Calculated properties

When As2 Ga1 Ti6 [P-62m] is calculated with r²SCAN, the maximum ρλ over the transport axes is 59.2 ×10⁻¹⁶ Ω m².
We ran r²SCAN on Y5Sc4Pd4 [I4/m] and found that its elastic stiffness constant C<sub>16</sub> is 3.0 GPa.
We ran r2SCAN+U on F5 Mn3 O1 [C2/m] and found that its K<sub>0</sub> is 111 GPa.
When MnVTe3 [P21/m] is calculated with r2SCAN+rVV10, the K<sub>0</sub> is 47 GPa.
When CsKZnCl4 [P21/m] is calculated with r2SCAN+rVV10, the ⟨V<sub>Bader</sub>⟩(Cs) is 37.9 Å³, the ⟨V<sub>Bader</sub>⟩(K) is 21.1 Å³, the ⟨V<sub>Bader</sub>⟩(Zn) is 12.0 Å³ and the ⟨V<sub>Bader</sub>⟩(Cl) is 33.5 Å³.
When Fe2PdCl6 [C2/c] is calculated with r2SCAN+U+rVV10, the nearest-neighbour Fe–Cl distance is 2.31 Å and the nearest-neighbour Pd–Cl distance is 2.32 Å.
We ran r2SCAN+U on UMo2O8 [Pban] and found that its formation energy is -2.4 eV per atom.
When TaCo4Ir [F-43m] is calculated with r²SCAN, the imaginary part of the dielectric constant due to interband transitions at 0.5 eV is 116, the imaginary part of the dielectric constant due to interband transitions at 0.75 eV is 77, the imaginary part of the dielectric constant due to interband transitions at 1 eV is 60, the imaginary part of the dielectric constant due to interband transitions at 1.25 eV is 40, the imaginary part of the dielectric constant due to interband transitions at 1.5 eV is 33 and the imaginary part of the dielectric constant due to interband transitions at 2 eV is 20.
We ran r2SCAN+U+rVV10 on Cl6 Co1 Cr1 Tl1 [C2] and found that its volume is 26 Å3/atom.
We ran r²SCAN on Ca2 Ir1 N2 Rh1 [Pmmm] and found that its PDOS(E<sub>F</sub>) of calcium 3d orbitals per eV per atom of Ca is 0.15, its PDOS(E<sub>F</sub>) of rhodium 4d orbitals per eV per atom of Rh is 0.70, its PDOS(E<sub>F</sub>) of iridium 5d orbitals per eV per atom of Ir is 0.62 and its PDOS(E<sub>F</sub>) of nitrogen 2p orbitals per eV per atom of N is 0.25.
When CaLaGa4 [Immm] is calculated with r²SCAN, the modulus of rigidity is 48.1 GPa, the elastic modulus is 115 GPa, the Poisson's ratio is 0.19, the D<sub>calc</sub> is 5.38 g/cm^3, the bulk modulus is 60.8 GPa and the universal anisotropy index A^U is 0.24.
When Fe4 Ge2 Hf3 Si2 [Immm] is calculated with r²SCAN, the volume is 15 Å3/atom.
When the Mössbauer signal from 99Ru nuclei in Ag1 Ru2 Y6 [Immm] is calculated with r²SCAN, the mean isomer shift δ with respect to metallic ruthenium is 0.20 mm/s.
When Bi2 Ce1 Li3 S6 [C2/m] is calculated with r²SCAN, the nearest-neighbour Li–S distance is 2.61 Å, the nearest-neighbour Bi–S distance is 2.80 Å and the nearest-neighbour Ce–S distance is 2.85 Å.
When Ga3 Ir2 Rh1 [P4/mmm] is calculated with r²SCAN, the ⟨V<sub>Bader</sub>⟩(Rh) is 16.0 Å³, the ⟨V<sub>Bader</sub>⟩(Ir) is 18.1 Å³ and the ⟨V<sub>Bader</sub>⟩(Ga) is 10.1 Å³.
We ran r²SCAN on Pd1 Zn4 Zr5 [P4/mmm] and found that its magnetic moment at the Pd site is 0.11 Bohr magnetons.